[MACE-MPA-0 (machine-learned potential)] Hg2Cd3MgTe6 in P3m1, under uniaxial strain of +2.4% in the [1-100] direction: lowest zone-centre optic mode frequency (negative when imaginary) = 16.63 cm-1
[MACE-MPA-0 (machine-learned potential)] Zn3CuTe4 in P-43m, biaxially strained by +1% in the (110) plane: volume per atom = 29.6 Å^3/atom